Calculated properties

Calculations on the reaction N-TaCl4* + N2H4 → N-TaCl3(NHNH2)* + HCl (co-reactant's ligand exchange; following N-H* + TaCl5 → N-TaCl4* + HCl; the grafted Ta is bonded to one N of the surface; one surface proton has also moved) on (0001) surface of β-Si$_{3}$N$_{4}$ covered with NH$_{2}$ (6.0 nm⁻²) and NH (6.0 nm⁻²) (1.50 nm² cell) with HSE06-D3(BJ)//r2SCAN+rVV10 yield a theoretical HOMO–LUMO gap of the thin slab before reaction (including surface states) of 3.42 eV, a highest occupied orbital energy E$_{HOMO}$ of the unreacted slab (vacuum level at zero) of -6.55 eV and a slab LUMO energy relative to vacuum before the reaction step of -3.12 eV.
Calculations on the reaction AsH3(g) + Cl* → AsH2* + HCl(g) (exchange with a surface group; the molecule's H atom bonds to the surface group's Cl atom, and the rest of the molecule stays on the surface) at a surface Ga atom on GaP(110), otherwise clean (a neighbouring P bears H, 1.25 nm² cell) with HSE06-D3(BJ)//r2SCAN+rVV10 (remark: its k-points omit Γ, so the gap may be too wide) yield a theoretical HOMO–LUMO gap of the thin slab before reaction (including surface states) of 2.39 eV, a highest occupied orbital energy E$_{HOMO}$ of the unreacted slab (vacuum level at zero) of -6.27 eV, a slab LUMO energy relative to vacuum before the reaction step of -3.87 eV, a theoretical band gap of the thin slab at the transition state (surface states included) of 2.36 eV, a theoretical thin-slab band gap with surface states for the product surface after any gaseous product has desorbed of 2.22 eV and a highest occupied level of the slab relative to the vacuum level after the reaction and removal of any gaseous product of -5.98 eV.
With HSE06-D3(BJ)//r2SCAN+rVV10, we obtain for the etch step (*Si)(*SiF)2SiF + Cl(g) → (*Si)(*SiF)SiClF + *SiF• (Cl• breaking the Si-Si chain bond) on Si(110):F (1 F per top Si) (1.25 nm² cell) (remark: its k-points omit Γ, so the gap may be too wide; other bonds change too; the saddle covers only a later part of the step; the saddle may be that of another motion) a theoretical thin-slab band gap including surface states at the transition state of 0.55 eV.
Calculations on the reaction O-Sc(C5H5)2* + H2O → O-Sc(C5H5)(OH)* + CpH (co-reactant's ligand exchange; following O-H* + ScCp3 → O-Sc(C5H5)2* + CpH; the grafted Sc is bonded to one O and one OH of the surface) on α-cristobalite SiO2(101) with 4.9 single silanols per nm² (1.63 nm² cell) with HSE06-D3(BJ)//r2SCAN+rVV10 yield a theoretical HOMO–LUMO gap of the thin slab before reaction (including surface states) of 4.50 eV, a highest occupied orbital energy E$_{HOMO}$ of the unreacted slab (vacuum level at zero) of -5.90 eV, a slab LUMO energy relative to vacuum before the reaction step of -1.40 eV, a theoretical band gap of the thin slab at the transition state (surface states included) of 4.52 eV, a theoretical thin-slab band gap with surface states for the product surface after any gaseous product has desorbed of 4.99 eV and a highest occupied level of the slab relative to the vacuum level after the reaction and removal of any gaseous product of -6.83 eV.